First-principles data

Formula	Space group	Case	Method	Remark	Result
Dy2Ni2Te	P-6m2	-	HSE12s	-	largest spin moment on one atom 5.071 μB
orthorhombic MoW$_{2}$TaSi$_{8}$	#65	-	PET-OMat-S (machine-learned potential)	-	lowest optical phonon at the zone centre (negative if imaginary) 130.8 cm⁻¹
Zr2WIn	P4/mmm	-	MS-PBEl	-	density of states within about 0.2 eV of the Fermi level 0.567 states/eV per atom; mean Fermi velocity 4.243 10⁵ m/s
tetragonal VSrNO$_{2}$	#99	-	PBEsol+DMFT	-	calculated band gap 1.82 eV
trigonal Mg$_{4}$SiGeO$_{8}$	#156	-	HSE06+BSE	-	binding energy of the lowest direct exciton 0.787 eV; refractive index at 589 nm with excitons 1.764
tetragonal GaCo$_{3}$	#139	-	DFT-r2SCAN	-	volume 11.4 Å³ per atom
MgNbPt2	P4/mmm	-	DFT-HSE06	without LO-TO splitting	top optical phonon 298 cm⁻¹
B2 GaCo	#221	under 3 GPa pressure	SCAN	-	calculated band gap 0.00 eV
orthorhombic AlB$_{3}$P$_{2}$As$_{2}$	#35	-	RPA@r²SCAN	-	energy of formation -0.17 eV per atom
orthorhombic In$_{4}$Cu$_{2}$SbPSe$_{4}$	#21	-	BEEF-vdW	-	bulk modulus 46 GPa
tetragonal Cr$_{3}$V$_{2}$	#139	-	r²SCAN+rVV10	-	volume 11.9 Å³ per atom
triclinic PbHgAg$_{2}$S$_{2}$TeSe	#1	-	MACE-MPA-0 (machine-learned potential)	-	shear modulus (Hill average) 7.48 GPa; Young's modulus (Hill average) 21.12 GPa; Poisson's ratio (Hill average) 0.413; longitudinal speed of sound in a polycrystal 2.816 km/s; transverse speed of sound in a polycrystal 1.087 km/s; elastic Debye temperature 119.0 K
orthorhombic AlMg$_{2}$Zn$_{3}$Y$_{3}$La$_{3}$	#44	-	DFT-PBEsol	-	lowest optical phonon at the zone centre (negative if imaginary) 42.87 cm⁻¹
orthorhombic ordered BaSn$_{0.5}$Ge$_{0.5}$	#38	(001) biaxial strain, ε = +2.25%	DFT-PBEsol	-	volume 35.9 Å³ per atom
triclinic CdAgLiSiSe$_{3}$Te	#1	-	MACE-MPA-0 (machine-learned potential)	-	volume 27.1 Å³ per atom
tetragonal InRhIrTi	#119	-	DFT-HSE06	without LO-TO splitting	top optical phonon 247 cm⁻¹